Simulation summary

Calculations on Rh-for-Ru substitution in amorphous Ru72B28 (site average) with RPBE on r2SCAN geometries (remark: not checked against measurements; a learned potential made the glass; sites were chosen for an easy hop of the host's atom) yield a solute–vacancy binding energy for an adjacent Ru vacancy (positive = attraction) of 0.10 eV and an energy barrier for hopping into an adjacent Ru vacancy of 0.52 eV.

With rev-vdW-DF2//r2SCAN+rVV10, we obtain for the reaction O-H* + O-W(NtBu)2(NMe2)* → (O)2W(NtBu)2* + HNMe2 (later ligand exchange; following O-H* + W(NtBu)2(NMe2)2 → O-W(NtBu)2(NMe2)* + HNMe2; the grafted W is bonded to one O and one OH of the surface) on amorphous InGaZnO4 surface with an OH density of 6.9 nm⁻² (lateral cell area of 1.16 nm²) (remark: not checked against measurements; one patch of a glass that a learned potential made) an energy change of reaction, final state = separated products of 0.20 eV and an energy of reaction to the adsorbed products (desorption not included) of 0.53 eV.

Calculations on ScPt2In (space group Fm-3m) (cell and coordinates from the r²SCAN meta-GGA) with PBEsol (remark: the lattice has imaginary phonons at 295 K in one or more functionals) yield a resistivity–mean free path product, constant-λ approximation of 9.67 ×10⁻¹⁶ Ω m².

Calculations on a C atom (in C9H9O3Ru; bonded to 2 H, C and Ru; C-C 1.44 Å, C-Ru 2.20 Å) of the adsorbed product of the step Ru(dmbd)(CO)3 → C9H9O3Ru* + H* (Ru(dmbd)(CO)3 dissociates at a C-H bond of one of the diene's methyls; dmbd = 2,3-dimethylbutadiene) on bare Pt(111) surface (adsorbate coverage of 0.94 per nm²) with r2SCAN on r2SCAN+rVV10 geometries (remark: the program warned about the relaxation's electronic state; the product may have lower forms) yield a C Bader charge (ground state) of -0.14 e, a net Bader charge of the core-ionized carbon atom, core-hole charge included of -1.17 e and an adsorbate's uptake of Bader electrons in response to core ionisation (overstates the charge transfer) of 0.80.